When the etch step (*Si)(*SiH)2SiH + CF3(g) → (*Si)(*SiH)2Si• + CHF3(g) (CF3• taking H) on Si(110), with one H on each top Si atom (1.25 nm² cell) is calculated with transition-state theory on HSE06-D3(BJ)//r2SCAN+rVV10 with a ωB97M-V cluster correction (remark: r2SCAN+rVV10 missed its lab check on barriers; semilocal DFT tends to lower or remove radicals' barriers), the log10 of the rate of crossing the barrier in s⁻¹ (from the gas at 1 Torr, per free site, 25 °C) is 2.3, the log10 of the rate of crossing the barrier in s⁻¹ (from the gas at 1 Torr, per free site, 250 °C) is 2.4, the log10 of the rate of crossing the barrier in s⁻¹ (from the gas at 1 Torr, per free site, 600 °C) is 2.6 and the log10 of the rate constant of crossing the barrier in s⁻¹ (from the adsorbed state, 25 °C) is 10.9.
When a Zn atom (bonded to 4 O; 3.43 Å from the defect) at interstitial H (charge -1; as H on metal; nearest metals Zn at 1.7 Å, Zn at 2.0 Å, Zn at 2.2 Å, Zn at 3.0 Å and Ga at 3.2 Å) in gallium zinc oxide (amorphous, 1 Ga per 5 Zn) is calculated with HSE06 on r2SCAN geometries (remark: such values missed their lab check; a learned potential made the glass; usually not the lowest form at this charge), the quadrupole coupling C_Q of ⁶⁷Zn is 20.5 MHz.
We ran HSE06 on r2SCAN+rVV10 geometries on the polar Pca2₁ phase of Hf0.5Zr0.5O2 with 6.25 cat.% Ga and compensating vacancies on 1.56% of O sites (biaxially strained (-1%) (001) film, single Hf15Zr15Ga2O63 SQS, coherent polarization reversal, O-crossing path through Pbcm (cation planes traversed)) and found that its computed band gap (at the transition state) is 4.94 eV.
When 6R-CaSi2 is calculated with RPBE (remark: not checked against measurements), the electron-phonon coupling constant λ is 0.210, the transport electron-phonon coupling constant λ_tr (along a) is 0.227, the transport electron-phonon coupling constant λ_tr (along c) is 0.141 and the logarithmic average phonon energy ω_log is 21.7 meV.
We ran ωB97M-V/C-PCM//B3LYP-D4 on the aqueous cleavage of the Si-O bond of Si(OH)2F-OSi(OH)3 (a cluster model of SiO2) by acid hydrolysis with H3O⁺ (3 further explicit waters, etchant at 1 mol/L, associative path) (remark: this method missed its lab check; the change with temperature is unreliable; probably too high, as the hydronium must stay beside the bond) and found that its log10 of the Eyring rate per bond in s⁻¹ (80 °C, 1 mol/L of etchant) is -1.8 and its log10 of the Eyring rate per bond in s⁻¹ (160 °C, 1 mol/L of etchant) is -1.4.
We ran RPBE + defect scattering theory on off-center Cl_Zr in ZrSi2 (Cmcm) (remark: not checked against measurements; may not be converged with the cell's size) and found that its residual resistivity in the dilute limit (averaged over directions) is 86.5 μΩ cm per at.%.
We ran r2SCAN+rVV10//rev-vdW-DF2 on the reaction CH3C(CH2)(CH3)N* → CH3C(CH2)CH3* + N* on Mo(110) (remark: not checked against measurements) and found that its reaction energy (each species adsorbed separately) is -0.44 eV.
We ran RPBE ΔSCF on r2SCAN+rVV10 geometries on an F atom (bonded to C; one of 3 alike) of intact adsorbed CF3COOH on Ru(0001) surface with a 1/4 ML p(2×2) oxygen adlayer in hcp hollow sites (surface concentration Γ = 0.99 nm⁻²) (remark: its lab check passed, but had no case like this; a charge-transfer final state, so the main line may lie higher) and found that its core-level F 1s binding energy (from the Fermi level, calibrated to one measured line) is 687.96 eV.